Q: What does ωB97M-V//ωB97X-D3(BJ) give for a ligand-exchange intermediate for MoF₆(g) + TiCl₄(g) → MoClF₅(g) + TiCl₃F(g) (singlet state, after bond formation but before bond cleavage) (remark: not checked against measurements)?
A: The relative enthalpy at 298 K (vs. separated reactants) is 38.3 kJ mol⁻¹.

Q: What does PBE0-D3(BJ)//ωB97X-D3(BJ) give for the reactant complex of the gas-phase oxidative addition Ir(MeCp) + NH3 → IrH(MeCp)(NH2) (triplet) (remark: not checked against measurements; strong spin-orbit coupling is left out)?
A: The relative enthalpy at 298 K (vs. separated reactants) is -156.9 kJ mol⁻¹.

Q: What does PW6B95-D3(BJ)//ωB97X-D3(BJ) give for the product complex of the gas-phase ligand exchange ZrF4 + AlCl3 → ZrClF3 + AlCl2F (singlet) (remark: not checked against measurements)?
A: The relative enthalpy at 298 K (vs. separated reactants) is -147.8 kJ mol⁻¹.

Task: estimate the ωB97M-V//ωB97X-D3(BJ) result for a ligand-exchange intermediate for HfI₄(g) + AlCl₃(g) → HfClI₃(g) + AlCl₂I(g) (singlet state, after bond formation but before bond cleavage) (remark: not checked against measurements).
Answer: relative enthalpy at 298 K (vs. separated reactants) -91.1 kJ mol⁻¹

Q: What does PBE0-D3(BJ)//ωB97X-D3(BJ) give for the product complex of the gas-phase protolysis Ru(EtCp)2 + HI → Ru(EtCp)I + EtCpH (singlet; EtCpH: 1-ethylcyclopentadiene) (remark: not checked against measurements)?
A: The relative enthalpy at 298 K (vs. separated reactants) is -4.7 kJ mol⁻¹.

Q: What does r2SCAN-D4//ωB97X-D3(BJ) give for the reactant complex of the gas-phase protolysis Ir(EtCp)(cod) + HI → Ir(cod)I + EtCpH (singlet; EtCpH: 1-ethylcyclopentadiene, cod: 1,5-cyclooctadiene) (remark: not checked against measurements)?
A: The relative enthalpy at 298 K (vs. separated reactants) is -29.6 kJ mol⁻¹.

Q: What does r2SCAN-D4//ωB97X-D3(BJ) give for a ligand-exchange intermediate for Rh(CH₂CHCH₂)(CO)₂(g) + BH₃(g) → RhH(CO)₂(g) + BH₂CH₂CHCH₂(g) (singlet state, after bond formation but before bond cleavage) (remark: not checked against measurements)?
A: The relative enthalpy at 298 K (vs. separated reactants) is -88.8 kJ mol⁻¹.

Task: estimate the PBE0-D3(BJ)//ωB97X-D3(BJ) result for the reactant complex of the gas-phase reaction MoO2Br2 + SiF(OSiH3)3 → MoO2BrF + SiBr(OSiH3)3 (singlet; second reactant: a molecular model of a fluoride; surface modeled: silica) (remark: not checked against measurements).
Answer: relative enthalpy at 298 K (vs. separated reactants) -30.2 kJ mol⁻¹